Relaxed structures from a DFT study of CHC adsorbed on Al/Rh-terminated RhAl(110) precovered with 15.8 Al per nm²

They can include metastable forms and reference structures, such as a clean host or a free molecule. Learned potentials proposed many of the starting structures, and made any amorphous part.

A slab (Al48C2HRh32), relaxed in rev-vdW-DF2 with the first 32 atoms held:
83
Lattice="10.3569 0 0 -3.4523 9.7646 0 0 0 25" pbc="T T F"
Rh 0.863 1.221 6
Al 3.452 1.221 6
Rh 6.042 1.221 6
Al 8.631 1.221 6
Al 0 3.662 6
Rh 2.589 3.662 6
Al 5.178 3.662 6
Rh 7.768 3.662 6
Rh -0.863 6.103 6
Al 1.726 6.103 6
Rh 4.315 6.103 6
Al 6.905 6.103 6
Al -1.726 8.544 6
Rh 0.863 8.544 6
Al 3.452 8.544 6
Rh 6.042 8.544 6
Al 0 0 8.114
Rh 2.589 0 8.114
Al 5.178 0 8.114
Rh 7.768 0 8.114
Rh -0.863 2.441 8.114
Al 1.726 2.441 8.114
Rh 4.315 2.441 8.114
Al 6.905 2.441 8.114
Al -1.726 4.882 8.114
Rh 0.863 4.882 8.114
Al 3.452 4.882 8.114
Rh 6.042 4.882 8.114
Rh -2.589 7.324 8.114
Al 0 7.324 8.114
Rh 2.589 7.324 8.114
Al 5.179 7.324 8.114
Rh 0.871 1.198 10.245
Rh 6.028 1.226 10.22
Rh 2.572 3.645 10.225
Al 5.18 3.661 10.231
Rh 7.781 3.661 10.22
Rh -0.858 6.091 10.224
Al 1.726 6.071 10.219
Rh 4.343 6.103 10.171
Al 6.92 6.106 10.25
Rh 0.852 8.549 10.211
Al 3.47 8.575 10.199
Rh 6.045 8.56 10.223
Al 3.45 1.2 10.28
Al 8.635 1.223 10.261
Al 0.01 3.642 10.274
Al -1.714 8.532 10.28
Al 3.487 4.923 12.241
Rh 2.636 7.333 12.229
Al 1.741 2.353 12.336
Al 6.904 2.46 12.276
Al -1.668 4.844 12.301
Al 0.087 7.252 12.27
Al 5.222 7.321 12.277
Al -3.414 9.708 12.321
Rh 7.713 0.036 12.441
Rh 4.272 2.486 12.406
Rh 6.012 4.903 12.39
Al 1.722 9.732 12.358
Rh 9.496 2.416 12.464
Rh 0.934 4.827 12.546
Rh -2.563 7.275 12.458
Rh -0.833 9.675 12.584
Al 1.963 6.369 14.376
Al 3.801 8.284 14.438
Al 3.875 1.146 14.549
Al 5.587 3.419 14.505
Al 7.338 5.591 14.528
Al 9.137 0.703 14.556
Al -1.067 7.879 14.598
Al 2.961 3.72 14.693
Al 6.612 1.062 14.792
Al 0.523 2.812 14.816
Al 8.281 3.136 14.783
Al 4.737 5.839 14.844
Al 6.594 8.021 14.809
Al -0.405 5.155 14.864
Al 1.369 0.388 14.983
C 0.422 6.779 15.61
Al 1.699 8.94 15.884
C 0.293 7.803 16.567
H -0.476 7.831 17.349

A slab (Al48C2HRh32), relaxed in rev-vdW-DF2 with the first 32 atoms held:
83
Lattice="10.3569 0 0 -3.4523 9.7646 0 0 0 25" pbc="T T F"
Rh 0.863 1.221 6
Al 3.452 1.221 6
Rh 6.042 1.221 6
Al 8.631 1.221 6
Al 0 3.662 6
Rh 2.589 3.662 6
Al 5.178 3.662 6
Rh 7.768 3.662 6
Rh -0.863 6.103 6
Al 1.726 6.103 6
Rh 4.315 6.103 6
Al 6.905 6.103 6
Al -1.726 8.544 6
Rh 0.863 8.544 6
Al 3.452 8.544 6
Rh 6.042 8.544 6
Al 0 0 8.114
Rh 2.589 0 8.114
Al 5.178 0 8.114
Rh 7.768 0 8.114
Rh -0.863 2.441 8.114
Al 1.726 2.441 8.114
Rh 4.315 2.441 8.114
Al 6.905 2.441 8.114
Al -1.726 4.882 8.114
Rh 0.863 4.882 8.114
Al 3.452 4.882 8.114
Rh 6.042 4.882 8.114
Rh -2.589 7.324 8.114
Al 0 7.324 8.114
Rh 2.589 7.324 8.114
Al 5.179 7.324 8.114
Rh 0.862 1.199 10.22
Al 3.449 1.2 10.223
Rh 6.057 1.228 10.182
Al -0.001 3.635 10.241
Rh 2.59 3.662 10.18
Al 5.196 3.701 10.207
Rh 7.778 3.667 10.226
Rh -0.867 6.094 10.232
Rh 4.299 6.119 10.225
Rh 0.848 8.535 10.222
Al 3.447 8.538 10.246
Rh 6.053 8.544 10.233
Al 8.638 1.217 10.263
Al 1.728 6.098 10.251
Al 6.912 6.114 10.269
Al -1.718 8.528 10.285
Al 5.207 0.049 12.231
Al 1.795 2.394 12.245
Al 6.931 2.445 12.292
Rh 4.342 2.494 12.256
Al -1.68 4.831 12.329
Al -0.024 7.259 12.344
Al 5.17 7.344 12.3
Al -3.393 9.73 12.315
Rh 7.715 0.005 12.402
Rh 0.879 4.815 12.364
Al 3.428 4.875 12.375
Rh 6.001 4.946 12.409
Rh -0.843 2.403 12.505
Rh -2.558 7.292 12.509
Rh 2.507 7.329 12.468
Rh -0.777 9.739 12.521
Al 3.627 1.552 14.383
Al 5.453 3.455 14.41
Al 9.043 0.662 14.539
Al 0.571 3.28 14.477
Al 1.563 5.969 14.502
Al 3.773 8.284 14.537
Al 7.388 5.527 14.572
Al 1.105 8.665 14.647
Al 1.372 0.149 14.831
Al 6.42 0.98 14.849
Al 8.227 3.073 14.826
Al 4.862 5.96 14.833
Al 6.576 7.978 14.799
Al -1.151 7.418 15.045
C 1.811 1.989 15.455
Al 3.154 4.362 15.893
Al -0.71 5.018 16.111
C 2.852 2.461 16.283
H 3.362 1.814 17.014

A slab (Al48C2HRh32), relaxed in rev-vdW-DF2 with the first 32 atoms held:
83
Lattice="10.3569 0 0 -3.4523 9.7646 0 0 0 25" pbc="T T F"
Rh 0.863 1.221 6
Al 3.452 1.221 6
Rh 6.042 1.221 6
Al 8.631 1.221 6
Al 0 3.662 6
Rh 2.589 3.662 6
Al 5.178 3.662 6
Rh 7.768 3.662 6
Rh -0.863 6.103 6
Al 1.726 6.103 6
Rh 4.315 6.103 6
Al 6.905 6.103 6
Al -1.726 8.544 6
Rh 0.863 8.544 6
Al 3.452 8.544 6
Rh 6.042 8.544 6
Al 0 0 8.114
Rh 2.589 0 8.114
Al 5.178 0 8.114
Rh 7.768 0 8.114
Rh -0.863 2.441 8.114
Al 1.726 2.441 8.114
Rh 4.315 2.441 8.114
Al 6.905 2.441 8.114
Al -1.726 4.882 8.114
Rh 0.863 4.882 8.114
Al 3.452 4.882 8.114
Rh 6.042 4.882 8.114
Rh -2.589 7.324 8.114
Al 0 7.324 8.114
Rh 2.589 7.324 8.114
Al 5.179 7.324 8.114
Rh 0.852 1.221 10.233
Al 3.458 1.227 10.246
Rh 6.057 1.23 10.222
Rh 2.606 3.647 10.225
Rh 7.771 3.671 10.231
Rh -0.874 6.098 10.226
Al 1.709 6.064 10.207
Rh 4.314 6.103 10.179
Al 6.905 6.131 10.24
Rh 0.848 8.537 10.182
Al 3.456 8.564 10.223
Rh 6.042 8.566 10.22
Al 8.623 1.237 10.285
Al -0.008 3.651 10.269
Al 5.176 3.667 10.251
Al -1.734 8.548 10.263
Al 5.109 7.37 12.246
Al 1.697 9.716 12.231
Al 10.297 0.035 12.316
Al 1.736 2.422 12.3
Al 6.929 2.507 12.345
Al 8.585 4.934 12.329
Al -0.027 7.32 12.291
Rh 2.562 7.271 12.256
Rh 0.903 4.82 12.408
Al 3.476 4.891 12.376
Rh 6.024 4.95 12.361
Rh -0.812 9.761 12.403
Rh 7.681 0.028 12.521
Rh 4.397 2.437 12.468
Rh 9.464 2.473 12.507
Rh 7.748 7.361 12.504
Al 1.453 6.309 14.409
Al 3.277 8.213 14.384
Al 3.133 1.481 14.538
Al 5.347 3.795 14.502
Al 6.336 6.483 14.477
Al -2.139 9.102 14.54
Al 5.803 1.098 14.648
Al -0.483 4.237 14.573
Al 0.33 1.787 14.796
Al 2.044 3.807 14.838
Al -1.322 6.691 14.828
Al 0.484 8.783 14.846
Al 5.531 9.617 14.831
Al 8.056 2.349 15.05
C 5.094 7.775 15.453
Al 3.759 5.398 15.902
Al 7.615 4.749 16.121
C 4.053 7.303 16.281
H 3.543 7.95 17.013

A slab (Al48C2HRh32), relaxed in rev-vdW-DF2 with the first 32 atoms held:
83
Lattice="10.3569 0 0 -3.4523 9.7646 0 0 0 25" pbc="T T F"
Rh 0.863 1.221 6
Al 3.452 1.221 6
Rh 6.042 1.221 6
Al 8.631 1.221 6
Al 0 3.662 6
Rh 2.589 3.662 6
Al 5.178 3.662 6
Rh 7.768 3.662 6
Rh -0.863 6.103 6
Al 1.726 6.103 6
Rh 4.315 6.103 6
Al 6.905 6.103 6
Al -1.726 8.544 6
Rh 0.863 8.544 6
Al 3.452 8.544 6
Rh 6.042 8.544 6
Al 0 0 8.114
Rh 2.589 0 8.114
Al 5.178 0 8.114
Rh 7.768 0 8.114
Rh -0.863 2.441 8.114
Al 1.726 2.441 8.114
Rh 4.315 2.441 8.114
Al 6.905 2.441 8.114
Al -1.726 4.882 8.114
Rh 0.863 4.882 8.114
Al 3.452 4.882 8.114
Rh 6.042 4.882 8.114
Rh -2.589 7.324 8.114
Al 0 7.324 8.114
Rh 2.589 7.324 8.114
Al 5.179 7.324 8.114
Rh 0.852 1.218 10.212
Al 3.471 1.232 10.225
Rh 6.043 1.231 10.209
Al 8.644 1.224 10.246
Al -0.008 3.645 10.246
Rh 2.589 3.659 10.202
Rh 7.776 3.658 10.226
Rh -0.879 6.096 10.214
Al 1.719 6.107 10.235
Rh 4.308 6.117 10.212
Rh 0.874 8.533 10.187
Al 3.447 8.535 10.236
Rh 6.059 8.531 10.22
Al 5.172 3.669 10.251
Al 6.906 6.114 10.278
Al -1.733 8.521 10.262
Al 5.212 0.033 12.334
Al 1.74 2.425 12.298
Al 6.88 2.486 12.292
Rh 0.85 4.858 12.342
Al 3.431 4.9 12.28
Al 8.608 4.881 12.311
Al -0.012 7.317 12.317
Al 5.21 7.332 12.346
Rh -0.788 9.76 12.276
Rh 4.319 9.758 12.323
Rh 4.293 2.465 12.443
Rh 6.007 4.918 12.376
Rh 2.518 7.345 12.418
Al 6.907 9.745 12.357
Rh -0.81 2.408 12.534
Rh -2.563 7.346 12.547
Al 8.078 1.411 14.403
Al 3.746 8.372 14.443
Al 3.499 1.078 14.492
Al 1.765 5.934 14.495
Al -1.777 8.95 14.492
Al -0.321 4.015 14.554
Al 4.637 5.614 14.648
Al 0.607 1.52 14.722
Al 5.573 2.814 14.748
Al 7.19 4.871 14.707
Al 2.855 3.56 14.764
Al -1.132 6.514 14.902
Al 0.976 8.359 14.92
Al 6.43 7.529 15.203
Al 6.001 0.432 16.137
C 9.28 1.548 16.079
C -0.38 2.741 16.188
Al 5.184 9.555 16.683
H 0.088 3.041 17.142

A slab (Al48C2HRh32), relaxed in rev-vdW-DF2 with the first 32 atoms held:
83
Lattice="10.3569 0 0 -3.4523 9.7646 0 0 0 25" pbc="T T F"
Rh 0.863 1.221 6
Al 3.452 1.221 6
Rh 6.042 1.221 6
Al 8.631 1.221 6
Al 0 3.662 6
Rh 2.589 3.662 6
Al 5.178 3.662 6
Rh 7.768 3.662 6
Rh -0.863 6.103 6
Al 1.726 6.103 6
Rh 4.315 6.103 6
Al 6.905 6.103 6
Al -1.726 8.544 6
Rh 0.863 8.544 6
Al 3.452 8.544 6
Rh 6.042 8.544 6
Al 0 0 8.114
Rh 2.589 0 8.114
Al 5.178 0 8.114
Rh 7.768 0 8.114
Rh -0.863 2.441 8.114
Al 1.726 2.441 8.114
Rh 4.315 2.441 8.114
Al 6.905 2.441 8.114
Al -1.726 4.882 8.114
Rh 0.863 4.882 8.114
Al 3.452 4.882 8.114
Rh 6.042 4.882 8.114
Rh -2.589 7.324 8.114
Al 0 7.324 8.114
Rh 2.589 7.324 8.114
Al 5.179 7.324 8.114
Rh 0.859 1.219 10.238
Al 3.435 1.189 10.214
Rh 6.037 1.226 10.179
Al 8.634 1.251 10.246
Rh 2.567 3.654 10.185
Al 5.179 3.678 10.226
Rh 7.765 3.682 10.225
Rh -0.879 6.101 10.226
Al 1.725 6.101 10.239
Rh 4.335 6.104 10.218
Rh 0.872 8.535 10.219
Al 3.452 8.547 10.226
Rh 6.054 8.556 10.222
Al -0.012 3.66 10.267
Al 6.9 6.121 10.285
Al -1.728 8.54 10.275
Al 3.405 4.832 12.239
Rh 7.742 0.045 12.326
Al 10.315 0.045 12.348
Al 1.695 2.436 12.332
Rh 4.28 2.404 12.263
Al 6.849 2.49 12.266
Al 8.555 4.915 12.328
Al 0.013 7.295 12.287
Al 5.217 7.383 12.318
Al 5.214 0.015 12.359
Rh 0.889 4.872 12.397
Rh 2.654 7.317 12.398
Rh -0.798 9.718 12.44
Rh 9.465 2.482 12.517
Rh 5.949 4.905 12.536
Rh -2.593 7.369 12.488
Al 8.107 1.433 14.431
Al 5.102 3.267 14.411
Al 3.214 1.455 14.482
Al 1.512 6.343 14.504
Al 3.717 8.525 14.465
Al -0.439 4.265 14.574
Al 4.252 5.904 14.607
Al -2.136 9.228 14.64
Al -1.368 6.749 14.789
Al 0.426 8.69 14.759
Al 0.395 1.884 14.936
Al 2.243 3.907 14.889
Al 7.127 4.988 14.89
Al 6.341 7.462 15.027
C 6.652 2.193 15.597
Al 5.688 0.51 15.745
C 6.436 3.512 16.034
Al 5.98 9.729 16.379
H 5.948 3.715 17.001

A slab (Al48Rh32), relaxed in rev-vdW-DF2 with the first 32 atoms held:
80
Lattice="10.3569 0 0 -3.4523 9.7646 0 0 0 25" pbc="T T F"
Rh 0.863 1.221 6
Al 3.452 1.221 6
Rh 6.042 1.221 6
Al 8.631 1.221 6
Al 0 3.662 6
Rh 2.589 3.662 6
Al 5.178 3.662 6
Rh 7.768 3.662 6
Rh -0.863 6.103 6
Al 1.726 6.103 6
Rh 4.315 6.103 6
Al 6.905 6.103 6
Al -1.726 8.544 6
Rh 0.863 8.544 6
Al 3.452 8.544 6
Rh 6.042 8.544 6
Al 0 0 8.114
Rh 2.589 0 8.114
Al 5.178 0 8.114
Rh 7.768 0 8.114
Rh -0.863 2.441 8.114
Al 1.726 2.441 8.114
Rh 4.315 2.441 8.114
Al 6.905 2.441 8.114
Al -1.726 4.882 8.114
Rh 0.863 4.882 8.114
Al 3.452 4.882 8.114
Rh 6.042 4.882 8.114
Rh -2.589 7.324 8.114
Al 0 7.324 8.114
Rh 2.589 7.324 8.114
Al 5.179 7.324 8.114
Rh 0.851 1.224 10.195
Al 3.464 1.233 10.227
Rh 6.05 1.22 10.226
Al -0.011 3.65 10.227
Rh 2.601 3.658 10.195
Rh 7.759 3.662 10.226
Rh -0.875 6.106 10.195
Al 1.738 6.115 10.227
Rh 4.324 6.102 10.226
Al -1.738 8.532 10.227
Rh 0.875 8.54 10.195
Rh 6.033 8.544 10.226
Al 8.626 1.219 10.274
Al 5.183 3.663 10.274
Al 6.9 6.101 10.274
Al 3.457 8.546 10.274
Al -0.001 0.023 12.31
Rh 2.589 0 12.28
Al 1.726 2.441 12.305
Al 6.905 2.441 12.336
Al -1.727 4.905 12.31
Rh 0.863 4.882 12.28
Al 3.454 4.859 12.31
Al 0 7.323 12.305
Al 5.179 7.323 12.336
Al 1.727 9.742 12.31
Rh 4.299 2.431 12.42
Rh -0.847 2.451 12.42
Rh -2.573 7.334 12.42
Rh 2.573 7.313 12.42
Rh 7.768 0 12.458
Rh 6.042 4.882 12.458
Al 3.574 0.887 14.48
Al -0.121 3.995 14.48
Al 1.848 5.769 14.48
Al -1.847 8.877 14.48
Al 6.442 0.296 14.831
Al 0.682 1.557 14.819
Al 8.338 2.167 14.807
Al 5.472 2.715 14.807
Al 2.77 3.325 14.819
Al 7.368 4.586 14.831
Al 4.715 5.179 14.831
Al -1.044 6.439 14.819
Al 6.612 7.05 14.807
Al 3.746 7.597 14.807
Al 1.044 8.207 14.819
Al 5.642 9.468 14.831
